{"formula": "rhodium metal (Rh)", "sg": "Fm-3m", "case": "self-supporting film (orientation (111), thickness 3.08 nm), 14 atomic layers, 300 K, current along [1-21]", "xc": "r2SCAN meta-GGA", "remark": "not checked against measurements; magnetic here, unlike the bulk, perhaps spuriously; functionals differ widely on its moments", "ballistic conductance per unit width at E − E_F = -0.2 eV [G₀/nm]": 74.2, "ballistic conductance per unit width at E − E_F = -0.1 eV [G₀/nm]": 72.3, "ballistic conductance per unit width at E − E_F = +0.1 eV [G₀/nm]": 71.8, "ballistic conductance per unit width at E − E_F = +0.2 eV [G₀/nm]": 71.5}
{"formula": "titanium mononitride (TiN)", "sg": "Fm-3m", "case": "self-supporting film (orientation (110), thickness 1.2 nm), 8 atomic layers, 300 K, current along [001]", "xc": "PBEsol on rescaled r²SCAN geometries", "remark": "not checked against measurements", "ballistic conductance per unit width at E − E_F = -0.2 eV [G₀/nm]": 13.9, "ballistic conductance per unit width at E − E_F = -0.1 eV [G₀/nm]": 15.2, "ballistic conductance per unit width at E − E_F = +0.1 eV [G₀/nm]": 16.2, "ballistic conductance per unit width at E − E_F = +0.2 eV [G₀/nm]": 16.8}
{"formula": "MoP", "sg": "P-6m2", "case": "free-standing 1.11 nm thick (0001) film, 7 atomic layers, both faces P-terminated, 300 K, current along [1-100]", "xc": "r2SCAN meta-GGA", "remark": "not checked against measurements; very sensitive to the Fermi level", "ballistic conductance normalised to width [G₀/nm]": 3.82, "conductance per unit cross-section in the ballistic limit [×10¹⁵ S/m²]": 0.266, "(G_bal/A)/(G_bal/A)_bulk": 0.448, "electrical conductivity normalized to the bulk value for the same constant relaxation time": 0.254}
{"formula": "rhodium aluminide (RhAl)", "sg": "Pm-3m", "case": "self-supporting film (orientation (111), thickness 1.12 nm), 13 atomic layers, both faces Al-terminated, 300 K, current along [10-1]", "xc": "RPBE on rescaled r²SCAN geometries", "remark": "not checked against measurements", "ballistic conductance normalised to width [G₀/nm]": 8.29, "conductance per unit cross-section in the ballistic limit [×10¹⁵ S/m²]": 0.567, "(G_bal/A)/(G_bal/A)_bulk": 1.35, "electrical conductivity normalized to the bulk value for the same constant relaxation time": 0.906}
{"formula": "Al", "sg": "Fm-3m", "case": "free-standing 2.99 nm thick (100) film, 15 atomic layers, 300 K, current along [001]", "xc": "RPBE on rescaled r²SCAN geometries", "remark": "not checked against measurements", "ballistic conductance per unit width at E − E_F = -0.2 eV [G₀/nm]": 52.3, "ballistic conductance per unit width at E − E_F = -0.1 eV [G₀/nm]": 53.2, "ballistic conductance per unit width at E − E_F = +0.1 eV [G₀/nm]": 55.4, "ballistic conductance per unit width at E − E_F = +0.2 eV [G₀/nm]": 56.6}
{"formula": "trimolybdenum silicide (Mo3Si)", "sg": "Pm-3n", "case": "self-supporting film (orientation (111), thickness 0.46 nm), 7 atomic layers, both faces Si-terminated, 300 K, current along [1-21]", "xc": "RPBE on rescaled r²SCAN geometries", "remark": "not checked against measurements", "ballistic conductance normalised to width [G₀/nm]": 1.87, "conductance per unit cross-section in the ballistic limit [×10¹⁵ S/m²]": 0.313, "(G_bal/A)/(G_bal/A)_bulk": 0.403, "electrical conductivity normalized to the bulk value for the same constant relaxation time": 0.101}
{"formula": "cobalt (Co)", "sg": "P63/mmc", "case": "self-supporting film (orientation (10-10), thickness 0.43 nm), 4 atomic layers, both faces Co-terminated and cut 0.71 Å above the next layer, 300 K, current along [1-210]", "xc": "r²SCAN on rescaled PBEsol geometries", "remark": "not checked against measurements", "ballistic conductance per unit width at E − E_F = -0.2 eV [G₀/nm]": 7.47, "ballistic conductance per unit width at E − E_F = -0.1 eV [G₀/nm]": 7.83, "ballistic conductance per unit width at E − E_F = +0.1 eV [G₀/nm]": 8.92, "ballistic conductance per unit width at E − E_F = +0.2 eV [G₀/nm]": 9.35}
{"formula": "Al3Sc", "sg": "Pm-3m", "case": "free-standing 0.71 nm thick (111) film, 3 atomic layers, with 3.5 N atoms/nm² adsorbed in an ordered layer on the top face, 300 K, current along [1-21]", "xc": "PBEsol on rescaled r²SCAN geometries", "remark": "not checked against measurements", "ballistic conductance normalised to width [G₀/nm]": 4.45, "conductance per unit cross-section in the ballistic limit [×10¹⁵ S/m²]": 0.489, "(G_bal/A)/(G_bal/A)_bulk": 0.862, "electrical conductivity normalized to the bulk value for the same constant relaxation time": 0.349, "ballistic conductance normalized to the clean-film value in the same crystallographic direction": 1.47}
{"formula": "Ta", "sg": "Im-3m", "case": "free-standing 0.7 nm thick (110) film, 3 atomic layers, with 6.5 O atoms/nm² adsorbed in an ordered layer on the top face, 300 K, current along [1-1-1]", "xc": "PBEsol + non-self-consistent spin-orbit coupling on rescaled r²SCAN geometries", "remark": "not checked against measurements", "ballistic conductance per unit width at E − E_F = -0.2 eV [G₀/nm]": 7.55, "ballistic conductance per unit width at E − E_F = -0.1 eV [G₀/nm]": 8.02, "ballistic conductance per unit width at E − E_F = +0.1 eV [G₀/nm]": 8.01, "ballistic conductance per unit width at E − E_F = +0.2 eV [G₀/nm]": 8.34}
{"formula": "copper (Cu)", "sg": "Fm-3m", "case": "self-supporting film (orientation (110), thickness 0.76 nm), 6 atomic layers, 300 K, current along [1-10]", "xc": "RPBE on rescaled r²SCAN geometries", "remark": "not checked against measurements", "ballistic conductance per unit width at E − E_F = -0.2 eV [G₀/nm]": 11.9, "ballistic conductance per unit width at E − E_F = -0.1 eV [G₀/nm]": 12.1, "ballistic conductance per unit width at E − E_F = +0.1 eV [G₀/nm]": 12.6, "ballistic conductance per unit width at E − E_F = +0.2 eV [G₀/nm]": 12.5}
{"formula": "ruthenium metal (Ru)", "sg": "P63/mmc", "case": "self-supporting film (orientation (0001), thickness 1.07 nm), 5 atomic layers, with 7.9 N atoms/nm² adsorbed in an ordered layer on the top face, 300 K, current along [11-20]", "xc": "PBEsol on rescaled r²SCAN geometries", "remark": "not checked against measurements", "ballistic conductance per unit width at E − E_F = -0.2 eV [G₀/nm]": 16.4, "ballistic conductance per unit width at E − E_F = -0.1 eV [G₀/nm]": 16.6, "ballistic conductance per unit width at E − E_F = +0.1 eV [G₀/nm]": 16.8, "ballistic conductance per unit width at E − E_F = +0.2 eV [G₀/nm]": 17.4}
{"formula": "Ru2Si", "sg": "Pnma", "case": "self-supporting film (orientation (001), thickness 0.99 nm), 16 atomic layers, both faces Si-terminated and cut 0.24 Å above the next Ru layer, 300 K, current along [100]", "xc": "PBEsol on rescaled r²SCAN geometries", "remark": "not checked against measurements", "ballistic conductance normalised to width [G₀/nm]": 5.61, "conductance per unit cross-section in the ballistic limit [×10¹⁵ S/m²]": 0.442, "(G_bal/A)/(G_bal/A)_bulk": 0.858, "electrical conductivity normalized to the bulk value for the same constant relaxation time": 0.676}
{"formula": "molybdenum (Mo)", "sg": "Im-3m", "case": "self-supporting film (orientation (100), thickness 0.95 nm), 6 atomic layers, 300 K, current along [011]", "xc": "PBEsol on rescaled r²SCAN geometries", "remark": "not checked against measurements", "ballistic conductance per unit width at E − E_F = -0.2 eV [G₀/nm]": 14.1, "ballistic conductance per unit width at E − E_F = -0.1 eV [G₀/nm]": 13.8, "ballistic conductance per unit width at E − E_F = +0.1 eV [G₀/nm]": 11.3, "ballistic conductance per unit width at E − E_F = +0.2 eV [G₀/nm]": 9.40}
{"formula": "niobium arsenide (NbAs)", "sg": "I41md", "case": "self-supporting film (orientation (001), thickness 0.59 nm), 4 atomic layers, unlike faces with the top one Nb-terminated, with 8.3 O atoms/nm² adsorbed in an ordered layer on the top face, 300 K, current along the more conductive in-plane <100> axis", "xc": "r2SCAN meta-GGA", "remark": "not checked against measurements", "ballistic conductance normalised to width [G₀/nm]": 3.59, "conductance per unit cross-section in the ballistic limit [×10¹⁵ S/m²]": 0.472, "(G_bal/A)/(G_bal/A)_bulk": 9.36, "electrical conductivity normalized to the bulk value for the same constant relaxation time": 9.03}
{"formula": "tungsten (W)", "sg": "Im-3m", "case": "self-supporting film (orientation (110), thickness 2.92 nm), 13 atomic layers, 300 K, current along [001]", "xc": "r2SCAN meta-GGA", "remark": "not checked against measurements", "ballistic conductance per unit width at E − E_F = -0.2 eV [G₀/nm]": 34.7, "ballistic conductance per unit width at E − E_F = -0.1 eV [G₀/nm]": 34.8, "ballistic conductance per unit width at E − E_F = +0.1 eV [G₀/nm]": 38.9, "ballistic conductance per unit width at E − E_F = +0.2 eV [G₀/nm]": 42.4}
{"formula": "iridium (Ir)", "sg": "Fm-3m", "case": "self-supporting film (orientation (100), thickness 0.39 nm), 2 atomic layers, 300 K, current along [011]", "xc": "PBEsol on rescaled r²SCAN geometries", "remark": "not checked against measurements; the relaxation wasn't fully converged; functionals differ widely on its moments", "ballistic conductance per unit width at E − E_F = -0.2 eV [G₀/nm]": 11.9, "ballistic conductance per unit width at E − E_F = -0.1 eV [G₀/nm]": 11.8, "ballistic conductance per unit width at E − E_F = +0.1 eV [G₀/nm]": 11.7, "ballistic conductance per unit width at E − E_F = +0.2 eV [G₀/nm]": 9.74}
{"formula": "nickel monoaluminide (NiAl)", "sg": "Pm-3m", "case": "self-supporting film (orientation (110), thickness 1.42 nm), 7 atomic layers, 300 K, current along [1-10]", "xc": "PBEsol on rescaled r²SCAN geometries", "remark": "not checked against measurements", "ballistic conductance normalised to width [G₀/nm]": 17.2, "conductance per unit cross-section in the ballistic limit [×10¹⁵ S/m²]": 0.938, "(G_bal/A)/(G_bal/A)_bulk": 0.910, "electrical conductivity normalized to the bulk value for the same constant relaxation time": 0.784}
{"formula": "titanium disilicide (TiSi2)", "sg": "Fddd", "case": "self-supporting film (orientation (010), thickness 0.62 nm), with a the shortest axis and c the longest, 9 atomic layers, both faces Si-terminated and cut 0.72 Å above the next Ti layer, 300 K, current along [100]", "xc": "RPBE on rescaled r²SCAN geometries", "remark": "not checked against measurements", "ballistic conductance per unit width at E − E_F = -0.2 eV [G₀/nm]": 3.32, "ballistic conductance per unit width at E − E_F = -0.1 eV [G₀/nm]": 3.43, "ballistic conductance per unit width at E − E_F = +0.1 eV [G₀/nm]": 4.23, "ballistic conductance per unit width at E − E_F = +0.2 eV [G₀/nm]": 4.07}
{"formula": "IrAl", "sg": "Pm-3m", "case": "self-supporting film (orientation (110), thickness 0.42 nm), 2 atomic layers, 300 K, current along [1-10]", "xc": "RPBE on rescaled r²SCAN geometries", "remark": "not checked against measurements", "ballistic conductance normalised to width [G₀/nm]": 7.37, "conductance per unit cross-section in the ballistic limit [×10¹⁵ S/m²]": 1.33, "(G_bal/A)/(G_bal/A)_bulk": 4.15, "electrical conductivity normalized to the bulk value for the same constant relaxation time": 3.12}
{"formula": "molybdenum disilicide (MoSi2)", "sg": "I4/mmm", "case": "self-supporting film (orientation (101), thickness 0.59 nm), 6 atomic layers, both faces Si-terminated and cut 0.99 Å above the next Mo layer, with 7.4 Cl atoms/nm² adsorbed in an ordered layer on the top face, 300 K, current along [1-1-1]", "xc": "r2SCAN meta-GGA", "remark": "not checked against measurements; the adsorbed atoms are so close that they probably repel and overlap", "ballistic conductance normalised to width [G₀/nm]": 2.71, "conductance per unit cross-section in the ballistic limit [×10¹⁵ S/m²]": 0.355, "(G_bal/A)/(G_bal/A)_bulk": 2.62, "electrical conductivity normalized to the bulk value for the same constant relaxation time": 1.62, "ballistic conductance normalized to the clean-film value in the same crystallographic direction": 0.586}
{"formula": "NiSi", "sg": "Pnma", "case": "free-standing 0.77 nm thick (100) film, 12 atomic layers, both faces Si-terminated and cut 0.87 Å above the next Ni layer, with 5.4 Cl atoms/nm² adsorbed in an ordered layer on the top face, 300 K, current along [010]", "xc": "r2SCAN meta-GGA", "remark": "not checked against measurements", "ballistic conductance normalised to width [G₀/nm]": 5.65, "conductance per unit cross-section in the ballistic limit [×10¹⁵ S/m²]": 0.571, "(G_bal/A)/(G_bal/A)_bulk": 1.01, "electrical conductivity normalized to the bulk value for the same constant relaxation time": 0.625, "ballistic conductance normalized to the clean-film value in the same crystallographic direction": 0.872}
{"formula": "cobalt monosilicide (CoSi)", "sg": "P213", "case": "self-supporting film (orientation (100), thickness 0.88 nm), 16 atomic layers, both faces Co/Si-terminated and cut 0.87 Å above the next Co/Si layer, 300 K, current along the less conductive in-plane <100> axis", "xc": "PBEsol + non-self-consistent spin-orbit coupling on rescaled r²SCAN geometries", "remark": "not checked against measurements; functionals differ widely on its moments", "ballistic conductance normalised to width [G₀/nm]": 4.42, "conductance per unit cross-section in the ballistic limit [×10¹⁵ S/m²]": 0.390, "(G_bal/A)/(G_bal/A)_bulk": 5.25, "electrical conductivity normalized to the bulk value for the same constant relaxation time": 4.07}
{"formula": "TaN", "sg": "P-6m2", "case": "free-standing 0.43 nm thick (0001) film, 3 atomic layers, both faces Ta-terminated, 300 K, current along [1-100]", "xc": "PBEsol + non-self-consistent spin-orbit coupling on rescaled r²SCAN geometries", "remark": "not checked against measurements; functionals differ widely on its moments", "ballistic conductance per unit width at E − E_F = -0.2 eV [G₀/nm]": 10.0, "ballistic conductance per unit width at E − E_F = -0.1 eV [G₀/nm]": 9.53, "ballistic conductance per unit width at E − E_F = +0.1 eV [G₀/nm]": 6.52, "ballistic conductance per unit width at E − E_F = +0.2 eV [G₀/nm]": 3.78}
{"formula": "titanium trialuminide (Al3Ti)", "sg": "I4/mmm", "case": "self-supporting film (orientation (101), thickness 0.44 nm), D022 structure, 5 atomic layers, both faces Al-terminated and cut 0.87 Å above the next Al layer, 300 K, current along [010]", "xc": "r2SCAN meta-GGA", "remark": "not checked against measurements; magnetic here, unlike the bulk, perhaps spuriously; functionals differ widely on its moments", "ballistic conductance per unit width at E − E_F = -0.2 eV [G₀/nm]": 3.17, "ballistic conductance per unit width at E − E_F = -0.1 eV [G₀/nm]": 2.87, "ballistic conductance per unit width at E − E_F = +0.1 eV [G₀/nm]": 2.85, "ballistic conductance per unit width at E − E_F = +0.2 eV [G₀/nm]": 3.82}